Q: What does r²SCAN give for La₂PdPtAl₂ in Pmc2₁, orthorhombic?
A: The colour parameter L* is 77, the CIELAB a* is -1, the CIE b* is 2 and the CIELAB chroma C* is 2.

Q: What does r²SCAN give for NiPdAs₄ in P2₁/c, monoclinic?
A: The colour parameter L* is 81, the CIELAB a* is 1, the CIE b* is -2 and the CIELAB chroma C* is 2.

Task: estimate the r²SCAN result for ScHf₂N₂ in Immm, orthorhombic.
Answer: colour parameter L* 70, CIELAB a* 1, CIE b* -5 and CIELAB chroma C* 5

Task: estimate the r²SCAN result for Y2CTe in P63/mmc.
Answer: colour parameter L* 69, CIELAB a* -9, CIE b* 15 and CIELAB chroma C* 17

Task: estimate the r²SCAN result for BaSr2Au9 in R-3m.
Answer: colour parameter L* 82, CIELAB a* 6, CIE b* 14 and CIELAB chroma C* 15

Q: What does r²SCAN give for Zr₃AuC in Cmcm, orthorhombic?
A: The colour parameter L* is 76, the CIELAB a* is 0.00, the CIE b* is 14 and the CIELAB chroma C* is 14.

Task: estimate the r²SCAN result for Ba₂ZnTcO₆ in Fm3̄m, cubic.
Answer: colour parameter L* 55, CIELAB a* 1, CIE b* -11 and CIELAB chroma C* 11

Q: What does r²SCAN give for Y₆IrSe₅ in C2/m, monoclinic?
A: The colour parameter L* is 57, the CIELAB a* is 9, the CIE b* is 0.00 and the CIELAB chroma C* is 9.

Q: What does r²SCAN give for Ba₂CaGa₂ in R3̄m, rhombohedral?
A: The colour parameter L* is 76, the CIELAB a* is -5, the CIE b* is -1 and the CIELAB chroma C* is 6.

Task: estimate the r²SCAN result for Mg2InGa in P4/mmm.
Answer: colour parameter L* 90, CIELAB a* -4, CIE b* -4 and CIELAB chroma C* 6

Q: What does r²SCAN give for Mg₂RhGe₂ in P4/mbm, tetragonal?
A: The colour parameter L* is 74, the CIELAB a* is 0.00, the CIE b* is -5 and the CIELAB chroma C* is 5.

Task: estimate the r²SCAN result for Pd₄Au₃ in Immm, orthorhombic.
Answer: colour parameter L* 82, CIELAB a* 1, CIE b* 5 and CIELAB chroma C* 5

Q: What does r²SCAN give for Ba₂Mg₃Pt₂ in C2/m, monoclinic?
A: The colour parameter L* is 78, the CIELAB a* is 0.00, the CIE b* is 10 and the CIELAB chroma C* is 10.

Task: estimate the r²SCAN result for Ba2Mg6Al in C2/m.
Answer: colour parameter L* 84, CIELAB a* 1, CIE b* 1 and CIELAB chroma C* 1

Task: estimate the r²SCAN result for Mg₇IrPt₂ in P3m1, trigonal.
Answer: colour parameter L* 85, CIELAB a* -1, CIE b* 3 and CIELAB chroma C* 4

Q: What does r²SCAN give for La₃N₂Br in P6₃/mmc, hexagonal?
A: The colour parameter L* is 42, the CIELAB a* is 28, the CIE b* is -9 and the CIELAB chroma C* is 29.

Task: estimate the r²SCAN result for Hf₂NiPd in C2/m, monoclinic.
Answer: colour parameter L* 77, CIELAB a* 2, CIE b* 4 and CIELAB chroma C* 5

Task: estimate the r²SCAN result for Sc₂ZrZn₅ in Amm2, orthorhombic.
Answer: colour parameter L* 76, CIELAB a* 3, CIE b* 3 and CIELAB chroma C* 5

Task: estimate the r²SCAN result for YbOs₂Si₂ in I4/mmm, tetragonal.
Answer: colour parameter L* 68, CIELAB a* 5, CIE b* 3 and CIELAB chroma C* 6

Task: estimate the r²SCAN result for ScRuB₄ in Cmmm, orthorhombic.
Answer: colour parameter L* 74, CIELAB a* 1, CIE b* -2 and CIELAB chroma C* 2

Q: What does r²SCAN give for Sr₃Pt₂Si₄ in C2/m, monoclinic?
A: The colour parameter L* is 73, the CIELAB a* is -3, the CIE b* is 12 and the CIELAB chroma C* is 12.

Q: What does r²SCAN give for NiRh₄CuIn₂ in P4/mmm, tetragonal?
A: The colour parameter L* is 81, the CIELAB a* is 1, the CIE b* is 1 and the CIELAB chroma C* is 1.

Task: estimate the r²SCAN result for Mg₂NiCuGe₂ in Ibam, orthorhombic.
Answer: colour parameter L* 69, CIELAB a* 11, CIE b* 3 and CIELAB chroma C* 11

Task: estimate the r²SCAN result for YMg₆Ag₂ in P4/mmm, tetragonal.
Answer: colour parameter L* 92, CIELAB a* -1, CIE b* -2 and CIELAB chroma C* 3

Q: What does r²SCAN give for Sc₄RhAu₃ in Pmmm, orthorhombic?
A: The colour parameter L* is 66, the CIELAB a* is 11, the CIE b* is 11 and the CIELAB chroma C* is 16.

Task: estimate the r²SCAN result for Sc₆InAs₂Se₃ in C2/m, monoclinic.
Answer: colour parameter L* 67, CIELAB a* 2, CIE b* 6 and CIELAB chroma C* 6

Task: estimate the r²SCAN result for Mg₃Pt₄In in I4/mmm, tetragonal.
Answer: colour parameter L* 79, CIELAB a* 4, CIE b* 0.00 and CIELAB chroma C* 4

Q: What does r²SCAN give for Y₂Sc₃Ru₂ in C2/m, monoclinic?
A: The colour parameter L* is 78, the CIELAB a* is -1, the CIE b* is -1 and the CIELAB chroma C* is 2.

Task: estimate the r²SCAN result for LiCa₄Ag₃ in Pmm2, orthorhombic.
Answer: colour parameter L* 89, CIELAB a* 1, CIE b* 4 and CIELAB chroma C* 4

Q: What does r²SCAN give for YCuSi₂ in P2₁/m, monoclinic?
A: The colour parameter L* is 80, the CIELAB a* is 0.00, the CIE b* is 4 and the CIELAB chroma C* is 4.

Q: What does r²SCAN give for Ba₂IrAgC in P4/mmm, tetragonal?
A: The colour parameter L* is 74, the CIELAB a* is 2, the CIE b* is 6 and the CIELAB chroma C* is 7.

Task: estimate the r²SCAN result for Mg5InSn4 in P4/mmm.
Answer: colour parameter L* 86, CIELAB a* 18, CIE b* -2 and CIELAB chroma C* 18